DFT results

When the (100) surface of Zn3SSe2 [I-4m2] (5.9 Å film) is calculated with GGA-PBEsol, the valence band maximum below the vacuum level is 5.71 eV.
When tetragonal Cs₃TlCd₂Ti₂O₈ [P4̄] is calculated with BEEF-vdW (remark: doubtful), the harmonic mean of the directional hole effective masses is 2.757 m_e.
We ran HISS on a neutral Si vacancy (3-fold site) in Sc3Si5 [P31m] (24-atom cell) and found that its DOS near EF (about ±0.4 eV) is 0.275 states/eV per atom.
When the (100) surface of Ti5MoCu2 [I4/mmm] (11.1 Å film) is calculated with r²SCAN, the DOS near EF (about ±0.2 eV) is 1.399 states/eV per atom.
When a 2D form of monoclinic CaSn₂Br₆ [C2/m] (thickness 1 layer) is calculated with r²SCAN+rVV10, the me* is 0.46 m_e.
We ran SevenNet-0 (machine-learned potential) on orthorhombic LaNi₃PtGa₆ [Amm2] and found that its modulus of rigidity (Hill average) is 24.52 GPa, its aggregate Young's modulus Y (VRH) is 68.67 GPa, its highest Γ-point phonon frequency of the simulation cell is 209.9 1/cm, its energy of mixing ΔE_mix (reference states: LaPt₄Ga₆ and LaNi₄Ga₆, both in space group P6̄m2) is -8.826 meV/atom, its isotropic Poisson ratio (VRH) is 0.400 and its polycrystalline longitudinal sound velocity is 4.103 km/s.
We ran vdW-DF3-opt2 on the (101̄1) surface of AlB2-type scandium diboride (film thickness 17.1 Å) and found that its DOS near EF (about ±0.2 eV) is 0.323 states/eV per atom.
We ran TM on the (100) surface of LaRu2Ge2 [I4/mmm] (6.4 Å film) and found that its E_vac − EF is 4.09 eV.